First-principles data

r²SCAN ΔSCF run on amorphous In2O3, O atom (neighbours In at 2.12 Å (which has 4 O), In at 2.15 Å (6 O), In at 2.32 Å (6 O), In at 2.35 Å (6 O); 3.56 Å from the defect) at interstitial H (charge -1; as H on metal; nearest metals In at 2.0 Å, In at 2.1 Å, In at 2.4 Å, In at 2.8 Å and In at 3.3 Å) (remark: not checked against measurements; a learned potential made the glass; usually not the lowest form at this charge; without the cell's charged background, about 0.2 eV higher per unit of positive charge) finished: core-electron binding energy shift ΔCEBE of O 1s from the O mean in the defect-free film = 0.01 eV
r²SCAN ΔSCF on r²SCAN+rVV10 geometries run on La₂O₃(0001) (hexagonal, hydroxylated, 10.0 OH/nm²), surface O atom (bonded to H and 2 La, and to In of the adsorbate; donating an H bond to O; 0.2 Å above the adsorbate-free surface's top heavy atom) beside the adsorbed product of the step O-H* + InMe3 → O-InMe2* + CH4, surface coverage 0.83 nm⁻² (remark: its lab check passed, but had no case like this; one of several forms of this termination; the surface is metastable, as it has a lower form; the substrate's O line converged slowly; the product may have lower forms; a little less sure, as it converged slowly) finished: EB(O 1s) − EB(substrate O 1s) = 2.34 eV, final-state component of the O 1s CLS (referenced to the substrate line) = 1.07 eV
HSE06 ΔSCF run on Hf₀.₅Zr₀.₅O₂/SiO₂ gate stack on Si(001), O atom (bonded to 2 Si at 1.59 to 1.67 Å with an angle of 138°; 1.6 Å from the defect's centre; 0.1 Å into the Si from the Si/SiO2 interface at the channel's lower face) at a Si dangling bond (backed by two Si and one O) (charge +1; 1.0 Å into the Si from the Si/SiO2 interface at the channel's lower face) in a stack (remark: atoms' shifts narrowly missed their lab check; one small model of the interface; includes this model's interface dipole) finished: O 1s binding energy shift with respect to the average peak position within the amorphous SiO₂ on top of the channel without the defect = -0.49 eV
HSE06 ΔSCF on r²SCAN+rVV10 geometries run on α-cristobalite SiO2(101) with 4.9 Si-H per nm², O atom (in HO2; bonded to H and O; donating an H bond to O) of reacted O3 (split into OH (with H from the slab, on Si) and HO2 (with H from the slab, on Si)), coverage 0.61 per nm² (remark: not checked against measurements; other products may be lower; less sure, as electrons probably drifted into a level that the hole pulls down) finished: core-level shift of O 1s with respect to the O bonded to 2 O in gaseous O₃ = -8.13 eV
HSE06 ΔSCF on r²SCAN geometries run on amorphous In-Zn-O with In:Zn = 1:2, O atom (of a hydroxyl; neighbours Zn at 1.99 Å (which has 4 O), In at 2.23 Å (6 O), In at 2.35 Å (5 O); H at 0.980 Å; 0.98 Å from the defect) at interstitial H (charge -1; as a hydroxyl; nearest metals Zn at 2.2 Å, Zn at 2.2 Å, Zn at 2.6 Å, In at 2.7 Å and In at 2.9 Å) (remark: a learned potential made the glass; it may ionize in a larger cell; metals trap two of the electrons, and in HSE06 such forms are almost never as stable as charge +1; without the cell's charged background, about 0.2 eV higher per unit of positive charge) finished: core-electron binding energy shift ΔCEBE of O 1s from the O mean in the defect-free film = 1.51 eV
LAK ΔSCF on r²SCAN geometries run on amorphous In-Ga oxide (In:Ga = 1:5), O atom (neighbours Ga at 1.85 Å (which has 3 O), Ga at 1.92 Å (4 O), Ga at 2.05 Å (5 O); 2.36 Å from the defect) at an O vacancy holding one H (charge +1; as H on metal; the missing O was bonded to 3 Ga; nearest metals Ga at 1.7 Å, Ga at 2.1 Å, Ga at 2.2 Å, Ga at 3.4 Å and Ga at 3.6 Å) (remark: not checked against measurements; a learned potential made the glass; the structure isn't a minimum in HSE06; without the cell's charged background, about 0.2 eV higher per unit of positive charge) finished: core-electron binding energy shift ΔCEBE of O 1s from the O mean in the defect-free film = 0.36 eV
r²SCAN ΔSCF on HSE06 geometries run on Al₂O₃/SiO₂ gate stack on Si(001), O atom (bonded to 2 Si at 1.62 to 1.68 Å with an angle of 132°; 3.5 Å from the defect's centre; 0.8 Å into the amorphous SiO2 from the Si/SiO2 interface at the channel's upper face) at a Si dangling bond (backed by three Si) (charge -1; 0.2 Å into the Si from the Si/SiO2 interface at the channel's upper face) in a stack (remark: atoms' shifts narrowly missed their lab check; one small model of the interface) finished: EB(O 1s, with defect) − EB(O 1s, same atom without defect) = -0.58 eV
HSE06 ΔSCF run on SiO₂ film on the Si(001) substrate, O atom (bonded to 2 Si at 1.61 to 1.63 Å with an angle of 147°; 3.1 Å from the defect's centre; 1.0 Å into the Si from the interface) at a Si dangling bond (backed by three Si, a model of the Pb1 centre) with B in place of the Si (charge 0; 1.1 Å into the Si from the interface) in a stack (remark: atoms' shifts narrowly missed their lab check; one small model of the interface) finished: EB(O 1s, with defect) − EB(O 1s, same atom without defect) = -0.16 eV